{"compound": "HfTiMo2N2", "space_group": "Imma", "method": "r²SCAN+D3(BJ)-ATM", "average volume per atom [Å³ per atom]": 12.4}
{"compound": "CdSnO3", "space_group": "R3c", "system": "(11-20) surface, 11.1 Å film", "method": "r²SCAN+D3(BJ)-ATM", "electron affinity χ [eV]": 5.44}